DFT results

compound & symmetry & case & method & remark & substitution energy [eV] \\
\hline
LaY3Ag2 & P4/mmm & Ca substituting for Y (8-fold site), 1 in 12 & PBEsol & - & 0.05 \\
sulphotsumoite (Bi$_3$Te$_2$S) & - & Zn replacing Bi (next to 3 S), 1/18 substitution & r²SCAN+D3(BJ) & doubtful & -0.06 \\
ZnLaSi & P6$_3$/mmc, hexagonal & Li replacing Zn, 1/12 substitution & MACE-MPA-0 (machine-learned potential) & - & 0.48 \\
MgO$_8$Cl$_2$ & P2$_1$/c, monoclinic & S replacing O (site 4 of 4), 1/32 substitution & WC & doubtful: it includes the strain energy of another functional's geometry & 2.54 \\
InPt$_4$ & C2/c, monoclinic & Zn replacing In, 1/6 substitution & r²SCAN+SOC & doubtful: it includes the strain energy of another functional's geometry & 0.35 \\
NiTeO$_2$ & R-3m, rhombohedral & N replacing O, 1/16 substitution & PBEsol & doubtful & 2.57 \\
Zn$_2$CdMg$_2$O$_5$ & Imm2, orthorhombic & Hg replacing Zn (site 1 of 2), 1/10 substitution & HSE06 & - & 2.89 \\
SnGa$_2$MgAs$_4$ & I-42m, tetragonal & Ge replacing Ga, 1/8 substitution & PBEsol & - & 1.01 \\